CuAuAs2Te2 (Cc), temperature: 300 by r2SCAN+rVV10 -> c-axis phonon thermal conductivity κ_ph at T = 300 K (Boltzmann transport equation, r²SCAN meta-GGA) 2.16 W/(m K)
dysprosium orthoaluminate (DyAlO3) (P63/mmc, #194) by r²SCAN -> mass per unit volume 6.71 g/cm3, E_hull (compound itself excluded from the hull) 125 meV/atom; vs lab value: DyAlO3 (perovskite, Pnma): density = 7.702 g/cm³ (from unit-cell volume)
Ba2CuMoO6 (Cmc21, #36), temperature: 300 by Boltzmann equation in the hybrid HSE06 -> HSE06 average phonon linewidth-to-frequency ratio at 300 K 4.0 %, wave-like tunneling fraction of κ_L at 300 K from the Boltzmann transport equation with HSE06 25.03 %
Al2CS (R-3m, #166), temperature: 300 by r2SCAN+rVV10 -> lattice thermal conductivity along the most conductive direction at 300 K (BTE, r2SCAN) 100.28 W/(m K), isotropic average of the lattice thermal conductivity tensor at 300 K without isotopic disorder (phonon Boltzmann equation, r2SCAN meta-GGA) 69.11 W/(m K), fractional four-phonon contribution to the inverse lifetime of heat-carrying phonons at 300 K from Boltzmann transport theory at the r2SCAN level 3.5 %, cutoff MFP giving half of the total lattice thermal conductivity at 300 K by the BTE with the r2SCAN meta-GGA 267.2 nm, a-axis lattice thermal conductivity at 300 K (r2SCAN, phonon BTE) 100.28 W/(m K), κ_lat,b (300 K, BTE, r2SCAN) 100.28 W/(m K)
pyrite-type cadmium peroxide, (511) slab by PBEsol (remark: may be polar) -> E_surf 0.70 J/m^2
MgSb2S4 (R-3m, #166) by HSE06 -> calculated direct band gap 1.30 eV, calculated SOC-corrected band gap 1.22 eV
PtSnSe (Pca21, #29), temperature: 300 by r²SCAN -> lattice thermal conductivity along the most conductive direction at 300 K (BTE, r2SCAN) 10.97 W/(m K), isotropic average of the lattice thermal conductivity tensor at 300 K without isotopic disorder (phonon Boltzmann equation, r2SCAN meta-GGA) 10.05 W/(m K), fractional four-phonon contribution to the inverse lifetime of heat-carrying phonons at 300 K from Boltzmann transport theory at the r2SCAN level 2.7 %, cutoff MFP giving half of the total lattice thermal conductivity at 300 K by the BTE with the r2SCAN meta-GGA 118.4 nm, a-axis lattice thermal conductivity at 300 K (r2SCAN, phonon BTE) 9.96 W/(m K), κ_lat,b (300 K, BTE, r2SCAN) 8.64 W/(m K)
BiScCl6 (R3, #146), gap: G0W0, wavelength: 193, period: 100, width: 30, height: 150 by Meep, on r2SCAN with the gap of G₀W₀@r2SCAN -> extinction ratio of the wire grid at 193 nm 18.1 dB, wire grid polarizer transmission (193 nm) 33 %
beta-nickel(II) niobate by derived from displacements and Berry phases for the dielectric response (r2SCAN+U) -> average polar-mode frequency ⟨ω⟩ 230 cm^-1
MgCu4P2 (P42/mnm), start: r²SCAN by G₀W₀@r2SCAN -> hot-electron lifetime at 2 eV (G0W0) 12.0 fs, mean free path for inelastic scattering of 2 eV electrons at the G0W0 level 7.4 nm, hot-hole lifetime at 2 eV (G0W0) 8.9 fs, G0W0 hole inelastic mean free path at 2 eV 3.1 nm, mean free path for inelastic scattering of 5 eV electrons at the G0W0 level 2.5 nm
GaTeCl (Pbca, #61) by r²SCAN -> electron band mass 0.65 m₀
In3SnO6 (R-3, #148) by r2SCAN+rVV10 -> modulus of elasticity in shear 36 GPa, Young's modulus 93 GPa
Mg5SeS4 (R3m), temperature: 300, grain: 20 by Boltzmann equation in PET-MAD, on a structure that the potential relaxed and DFT didn't -> coherence fraction κ_C/κ_L at 300 K (MLIP, BTE) 0.96 %, four-phonon scattering fraction for heat-carrying phonons at 300 K (BTE, MLIP) 9.9 %, phonon mean-free-path at a normalised accumulated thermal conductivity of 0.5 at 300 K (Peierls–Boltzmann equation, ML interatomic potential) 54.5 nm, κ_L along a at 300 K (MLIP, BTE) 24.61 W/(m K), BTE-calculated LTC along the b axis at 300 K using a machine-learning force field (MLFF) 24.61 W/(m K), c-axis κ_lat at 300 K from Boltzmann transport with a machine-learned force field 10.75 W/(m K)
hexagonal HgO (P3121) by r2SCAN+D4 -> mass per unit volume 10.95 g/cm3, E_hull (compound itself excluded from the hull) -409 meV/atom; vs lab value: density = 11.14 g/cm³ (trigonal)
Mo2Si3 (I4/mmm, #139) by PBEsol -> magnetization M 0.00 μ_B/atom
calcium metaniobate (CaNb2O6) (C2/m, #12), (10-1) slab by r²SCAN -> ionization energy 7.03 eV
Cs2Te3 (Cmc21, #36), temperature: 300 by HSE06 -> lattice part of the thermal conductivity parallel to c at 300 K (Boltzmann transport theory, HSE06 hybrid DFT) 0.24 W/(m K)
HfZrN (Cmmm, #65), (100) slab by r²SCAN -> E_surf 2.26 J/m^2
TiW3 (Immm, #71), (015) slab by r²SCAN -> E_surf 3.42 J/m^2
CuB2O4 (I-42d), element: Cu by PBEsol+U+V -> mean linear-response U 9.02 eV, mean linear-response V (metal–ligand) 0.97 eV, d-projected weight at the valence-band maximum (VBM) within PBEsol+U+V 4 %
Ba8AgP5 (P2221, #17), temperature: 300 by r2SCAN+rVV10 -> lattice thermal conductivity along the most conductive direction at 300 K (BTE, r2SCAN) 0.98 W/(m K), isotropic average of the lattice thermal conductivity tensor at 300 K without isotopic disorder (phonon Boltzmann equation, r2SCAN meta-GGA) 0.97 W/(m K), fractional four-phonon contribution to the inverse lifetime of heat-carrying phonons at 300 K from Boltzmann transport theory at the r2SCAN level 8.0 %, cutoff MFP giving half of the total lattice thermal conductivity at 300 K by the BTE with the r2SCAN meta-GGA 24.5 nm, a-axis lattice thermal conductivity at 300 K (r2SCAN, phonon BTE) 0.92 W/(m K), κ_lat,b (300 K, BTE, r2SCAN) 0.98 W/(m K)
cadmium diarsenide (CdAs2) (I4122, #98), (211) slab by r²SCAN (remark: may be polar) -> E_surf 0.63 J/m^2
Co12Pt17 (I-43m) by r²SCAN -> mass per unit volume 16.78 g/cm3, E_hull (compound itself excluded from the hull) 69 meV/atom, cohesion energy 5.36 eV/atom, DOS at E_F 0.71 per eV per atom
Ag2HgGeSe3S (Cm, #8) by r2SCAN+rVV10 -> cell volume per atom 24.9 Å³ per atom